At the r²SCAN+rVV10 level, Nb2PdS6 (space group C2/m) shows a d$_{NN}$(Pd–S) of 2.33 Å and a d$_{NN}$(Nb–S) of 2.48 Å.

According to r²SCAN, Ag$_{2}$Pt$_{3}$O$_{8}$ (space group C2/m, monoclinic) has a d$_{NN}$(Pt–O) of 1.98 Å and a d$_{NN}$(Ag–O) of 2.25 Å.

According to r²SCAN+U, K$_{4}$Fe$_{2}$O$_{5}$ (space group P2$_{1}$/c, monoclinic) has a d$_{NN}$(Fe–O) of 1.83 Å and a d$_{NN}$(K–O) of 2.61 Å.

According to r²SCAN+U, NaFe(SO$_{4}$)F·2H$_{2}$O (space group P2$_{1}$/m, monoclinic) has a d$_{NN}$(H–O) of 0.98 Å, a d$_{NN}$(S–O) of 1.46 Å, a d$_{NN}$(Fe–F) of 2.00 Å and a d$_{NN}$(Na–F) of 2.26 Å.

At the r²SCAN+rVV10 level, barium hexafluoroarsenate (space group P1, triclinic) shows a d$_{NN}$(As–F) of 1.68 Å and a d$_{NN}$(Ba–F) of 2.76 Å.

At the r²SCAN+rVV10 level, Rb$_{2}$PtS$_{2}$ (space group Immm, orthorhombic) shows a d$_{NN}$(Pt–S) of 2.37 Å and a d$_{NN}$(Rb–S) of 3.35 Å.

According to r²SCAN+U, melilite-type Eu$_{2}$MnSi$_{2}$O$_{7}$ has a d$_{NN}$(Si–O) of 1.60 Å, a d$_{NN}$(Mn–O) of 2.03 Å and a d$_{NN}$(Eu–O) of 2.55 Å.

According to r²SCAN, MgInF$_{5}$ (space group C2/c, monoclinic) has a d$_{NN}$(Mg–F) of 1.95 Å and a d$_{NN}$(In–F) of 2.01 Å.

At the r²SCAN+U level, SrMnGe$_{2}$O$_{6}$ (space group C2/c, monoclinic) shows a d$_{NN}$(Ge–O) of 1.72 Å, a d$_{NN}$(Mn–O) of 2.16 Å and a d$_{NN}$(Sr–O) of 2.53 Å.

According to r²SCAN+rVV10, K$_{3}$Al$_{2}$As$_{3}$ (space group P2$_{1}$/m, monoclinic) has a d$_{NN}$(Al–As) of 2.44 Å and a d$_{NN}$(K–As) of 3.26 Å.

According to r²SCAN+rVV10, Sr3PBr3 (space group I4132) has a d$_{NN}$(Sr–P) of 3.00 Å and a d$_{NN}$(Sr–Br) of 3.11 Å.

At the r²SCAN level, YAuOSe (space group P4/nmm, tetragonal) shows a d$_{NN}$(Y–O) of 2.25 Å, a distance between nearest gold atoms of 2.77 Å and a d$_{NN}$(Au–Se) of 2.85 Å.

According to r²SCAN+rVV10, hafnium tritelluride (space group P2$_{1}$/m, monoclinic) has a distance between nearest tellurium atoms of 2.83 Å and a d$_{NN}$(Hf–Te) of 2.93 Å.

According to r²SCAN, Wadsley–Roth Nb$_{9}$VO$_{25}$ has a d$_{NN}$(V–O) of 1.71 Å and a d$_{NN}$(Nb–O) of 1.79 Å.

At the r²SCAN level, ThSi2-type yttrium disilicide (space group I4$_{1}$/amd, tetragonal) shows a distance between nearest silicon atoms of 2.34 Å and a d$_{NN}$(Y–Si) of 3.06 Å.

At the r²SCAN+rVV10 level, Sn(SO$_{4}$)$_{2}$·2H$_{2}$O (space group P2$_{1}$/c, monoclinic) shows a d$_{NN}$(H–O) of 1.00 Å, a d$_{NN}$(S–O) of 1.45 Å and a d$_{NN}$(Sn–O) of 2.04 Å.

According to r²SCAN, NH$_{4}$B$_{3}$O$_{5}$ (space group C2/c, monoclinic) has a d$_{NN}$(N–H) of 1.02 Å and a d$_{NN}$(B–O) of 1.36 Å.

According to r²SCAN+U, CsFeF$_{3}$ (space group C2/c, monoclinic) has a d$_{NN}$(Fe–F) of 2.00 Å and a d$_{NN}$(Cs–F) of 3.03 Å.

At the r²SCAN level, Sc$_{4}$Hf$_{3}$O$_{12}$ (space group P-1, triclinic) shows a d$_{NN}$(Hf–O) of 2.04 Å and a d$_{NN}$(Sc–O) of 2.05 Å.

According to r²SCAN, Dy2O2(SO4) (space group C2/c) has a d$_{NN}$(S–O) of 1.47 Å and a d$_{NN}$(Dy–O) of 2.24 Å.

At the r²SCAN level, PZT 20/80 (space group Cmm2, orthorhombic) shows a d$_{NN}$(Ti–O) of 1.74 Å, a d$_{NN}$(Zr–O) of 1.97 Å and a d$_{NN}$(Pb–O) of 2.47 Å.

At the r²SCAN level, magnesium nitrate (space group Pa-3, cubic) shows a d$_{NN}$(N–O) of 1.25 Å and a d$_{NN}$(Mg–O) of 2.09 Å.

At the r²SCAN level, rhombohedral sodium hexafluoroarsenate (space group R-3, rhombohedral) shows a d$_{NN}$(As–F) of 1.74 Å and a d$_{NN}$(Na–F) of 2.29 Å.

According to r²SCAN, monoclinic LiYO$_{2}$ has a d$_{NN}$(Li–O) of 1.89 Å and a d$_{NN}$(Y–O) of 2.20 Å.